Calculated properties

HgBeS2 in I-42d, at 300 K by DFT (r2SCAN) -> lattice thermal conductivity (a) 2.2 W/(m K), lattice thermal conductivity (b) 2.2 W/(m K), lattice thermal conductivity (c) 1.9 W/(m K)
MgHg₂Cd₂Te₅ in I-4m2, #119, at 300 K by r2SCAN+rVV10 -> lattice thermal conductivity (a) 0.76 W/(m K), lattice thermal conductivity (b) 0.76 W/(m K), lattice thermal conductivity (c) 0.53 W/(m K)
SrGaAlTe₄ in P4/nbm, #125, at 600 K by r2SCAN+rVV10 -> lattice thermal conductivity 0.93 W/(m K), isotopically pure lattice thermal conductivity 0.93 W/(m K), lattice thermal conductivity in 100 nm grains 0.73 W/(m K), lattice thermal diffusivity 0.74 mm²/s, isochoric heat capacity 1.25 MJ/(m³ K), heat capacity weighted anharmonic linewidth percent of frequency 3.3
Y₂NiPdO₆ in P2₁/c, #14, at 300 K by r2SCAN+U -> lattice thermal conductivity 5.5 W/(m K), isotopically pure lattice thermal conductivity 5.5 W/(m K), lattice thermal conductivity in 100 nm grains 3.9 W/(m K), lattice thermal diffusivity 1.9 mm²/s, isochoric heat capacity 2.87 MJ/(m³ K), heat capacity weighted anharmonic linewidth percent of frequency 1.9
double perovskite Ba₂MgWO₆, at 600 K by DFT (r2SCAN) -> lattice thermal conductivity 3.7 W/(m K), isotopically pure lattice thermal conductivity 3.7 W/(m K), lattice thermal conductivity in 100 nm grains 3.0 W/(m K), lattice thermal diffusivity 1.3 mm²/s, isochoric heat capacity 2.91 MJ/(m³ K), heat capacity weighted anharmonic linewidth percent of frequency 3.7
Ti₆O in P-31m, #162, at 600 K by DFT (r2SCAN) (remark: metallic, and in good metals electrons carry most of the heat; by r2SCAN, their part is 11 W/(m K) at 300 K; the lattice part leaves out scattering by electrons, so may be too high) -> lattice thermal conductivity 7.4 W/(m K), isotopically pure lattice thermal conductivity 7.6 W/(m K), lattice thermal conductivity in 100 nm grains 6.1 W/(m K), lattice thermal diffusivity 2.8 mm²/s, isochoric heat capacity 2.63 MJ/(m³ K), heat capacity weighted anharmonic linewidth percent of frequency 1.7
Mg₂MoO₄ in P4₁22, #91, at 300 K by r2SCAN+U -> lattice thermal conductivity 15 W/(m K), isotopically pure lattice thermal conductivity 15 W/(m K), lattice thermal conductivity in 100 nm grains 7.6 W/(m K), lattice thermal diffusivity 5.4 mm²/s, isochoric heat capacity 2.73 MJ/(m³ K), heat capacity weighted anharmonic linewidth percent of frequency 0.94
BaB₂S₆ in Cmce, #64, at 600 K by DFT (r2SCAN) -> lattice thermal conductivity 1.0 W/(m K), isotopically pure lattice thermal conductivity 1.0 W/(m K), lattice thermal conductivity in 100 nm grains 0.90 W/(m K), lattice thermal diffusivity 0.56 mm²/s, isochoric heat capacity 1.80 MJ/(m³ K), heat capacity weighted anharmonic linewidth percent of frequency 7.0
HoAgTe₂ in P-42₁m, #113, at 300 K by r2SCAN+rVV10 -> lattice thermal conductivity 1.2 W/(m K), isotopically pure lattice thermal conductivity 1.2 W/(m K), lattice thermal conductivity in 100 nm grains 0.86 W/(m K), lattice thermal diffusivity 0.87 mm²/s, isochoric heat capacity 1.41 MJ/(m³ K), heat capacity weighted anharmonic linewidth percent of frequency 5.0
Ca₁₁Fe₂N₁₀ in Cm, #8, at 600 K by DFT (r2SCAN) -> lattice thermal conductivity 1.7 W/(m K), isotopically pure lattice thermal conductivity 1.7 W/(m K), lattice thermal conductivity in 100 nm grains 1.5 W/(m K), lattice thermal diffusivity 0.77 mm²/s, isochoric heat capacity 2.24 MJ/(m³ K), heat capacity weighted anharmonic linewidth percent of frequency 5.0
CsEr₆CI₁₂ in R-3, #148, at 600 K by r2SCAN+rVV10 -> lattice thermal conductivity 0.30 W/(m K), isotopically pure lattice thermal conductivity 0.30 W/(m K), lattice thermal conductivity in 100 nm grains 0.27 W/(m K), lattice thermal diffusivity 0.26 mm²/s, isochoric heat capacity 1.16 MJ/(m³ K), heat capacity weighted anharmonic linewidth percent of frequency 6.9
hexagonal Pr₂O₃, at 600 K by DFT (r2SCAN) -> lattice thermal conductivity 2.5 W/(m K), isotopically pure lattice thermal conductivity 2.5 W/(m K), lattice thermal conductivity in 100 nm grains 2.2 W/(m K), lattice thermal diffusivity 1.0 mm²/s, isochoric heat capacity 2.47 MJ/(m³ K), heat capacity weighted anharmonic linewidth percent of frequency 7.3
La₆MoO₁₂ in R-3, #148, at 300 K by DFT (r2SCAN) -> lattice thermal conductivity (a) 2.8 W/(m K), lattice thermal conductivity (b) 2.8 W/(m K), lattice thermal conductivity (c) 3.7 W/(m K)
Rh2Te2IBr in Cm, at 600 K by r2SCAN+rVV10 -> lattice thermal conductivity 3.1 W/(m K), isotopically pure lattice thermal conductivity 3.1 W/(m K), lattice thermal conductivity in 100 nm grains 2.5 W/(m K), lattice thermal diffusivity 2.0 mm²/s, isochoric heat capacity 1.54 MJ/(m³ K), heat capacity weighted anharmonic linewidth percent of frequency 2.6
Mg₂SnVO₆ in P1, #1, at 600 K by r2SCAN+U -> lattice thermal conductivity (a) 4.8 W/(m K), lattice thermal conductivity (b) 4.8 W/(m K), lattice thermal conductivity (c) 4.7 W/(m K)
BaCo₃(P₂O₇)₂ in P2₁/c, #14, at 600 K by r2SCAN+U -> lattice thermal conductivity 1.5 W/(m K), isotopically pure lattice thermal conductivity 1.5 W/(m K), lattice thermal conductivity in 100 nm grains 1.4 W/(m K), lattice thermal diffusivity 0.52 mm²/s, isochoric heat capacity 2.97 MJ/(m³ K), heat capacity weighted anharmonic linewidth percent of frequency 4.2
BiNiSbO6 in P42nm, at 300 K by r2SCAN+U -> lattice thermal conductivity (a) 15 W/(m K), lattice thermal conductivity (b) 15 W/(m K), lattice thermal conductivity (c) 16 W/(m K)
Cu₂CdSiSe₃S in Cm, #8, at 300 K by DFT (r2SCAN) -> lattice thermal conductivity (a) 3.5 W/(m K), lattice thermal conductivity (b) 3.3 W/(m K), lattice thermal conductivity (c) 3.1 W/(m K)
fersmite (CaNb₂O₆), at 300 K by DFT (r2SCAN) -> lattice thermal conductivity (a) 3.1 W/(m K), lattice thermal conductivity (b) 3.0 W/(m K), lattice thermal conductivity (c) 5.8 W/(m K)
Zn₂Sn₃O₈ in C2/m, #12, at 300 K by DFT (r2SCAN) -> lattice thermal conductivity 19 W/(m K), isotopically pure lattice thermal conductivity 19 W/(m K), lattice thermal conductivity in 100 nm grains 7.9 W/(m K), lattice thermal diffusivity 7.3 mm²/s, isochoric heat capacity 2.56 MJ/(m³ K), heat capacity weighted anharmonic linewidth percent of frequency 1.2
RbFeS2 in C2/c, at 300 K by r2SCAN+rVV10 -> lattice thermal conductivity (a) 1.5 W/(m K), lattice thermal conductivity (b) 0.82 W/(m K), lattice thermal conductivity (c) 4.2 W/(m K)
LaAgMo₂O₈ in I-4, #82, at 600 K by DFT (r2SCAN) -> lattice thermal conductivity 1.1 W/(m K), isotopically pure lattice thermal conductivity 1.1 W/(m K), lattice thermal conductivity in 100 nm grains 1.1 W/(m K), lattice thermal diffusivity 0.42 mm²/s, isochoric heat capacity 2.74 MJ/(m³ K), heat capacity weighted anharmonic linewidth percent of frequency 7.4
Cu₂HgSiSe₃S in Cm, #8, at 300 K by DFT (r2SCAN) -> lattice thermal conductivity 1.2 W/(m K), isotopically pure lattice thermal conductivity 1.3 W/(m K), lattice thermal conductivity in 100 nm grains 0.80 W/(m K), lattice thermal diffusivity 0.70 mm²/s, isochoric heat capacity 1.77 MJ/(m³ K), heat capacity weighted anharmonic linewidth percent of frequency 4.1
ZnMn2GaO6 in P1, at 300 K by r2SCAN+U -> lattice thermal conductivity 8.8 W/(m K), isotopically pure lattice thermal conductivity 8.9 W/(m K), lattice thermal conductivity in 100 nm grains 5.3 W/(m K), lattice thermal diffusivity 2.8 mm²/s, isochoric heat capacity 3.18 MJ/(m³ K), heat capacity weighted anharmonic linewidth percent of frequency 1.8